* an O vacancy in amorphous In-Ga oxide (In:Ga = 1:2), mean over sites: DD-PBE0 (remark: a learned potential made the glass; not checked against measurements; only 15 of 32 sites gave a value; in r2SCAN it would probably ionise first at most sites; a larger cell would probably lower r2SCAN's barrier at most sites) lowest single-step vacancy migration energy, charge state 0 1.72 eV
* vacant O site in low-density amorphous InGaZnO4 (mass density 4.75 g/cm³), site mean: HSE06 (relaxed in HSE06) (remark: a learned potential made the glass; not checked against measurements) lowest single-step vacancy migration energy, charge state +2 0.68 eV
* V_O in amorphous In-Ga-Zn-O (In:Ga:Zn = 3:1:2 at. ratio), site mean: HISS (remark: a learned potential made the glass; not checked against measurements) lowest single-step vacancy migration energy, charge state +2 0.67 eV
* V_O filled by one H in amorphous Ga-Zn-O, Ga:Zn = 2:1, averaged over 8 sites, each with 3 Ga neighbours: HSE06 (remark: a learned potential made the glass; not checked against measurements) minimum barrier for a single hop converting M–H to hydroxyl, q = +1 1.41 eV, lowest saddle-point energy relative to the initial site for one H hop between metals, q = +1 1.86 eV